| Crystal | Symmetry | Case | Functional | Remark | Net magnetic moment [μB per atom] |
|---|---|---|---|---|---|
| tetragonal TiHoGe(001) surface | P4/nmm, No. 129 | 7.6 Å film | GGA-PBEsol | - | 1.06 |
| KFeAgF6 | C2 | (100) surface, 11.8 Å film | r²SCAN | - | 0.44 |
| FePd3Cu | C2/m | - | GGA-PBEsol | - | 0.73 |
| tetragonal AlMn2Cr(110) surface | P4/mmm, No. 123 | 6.0 Å film | GGA-PBEsol | doubtful | 0.61 |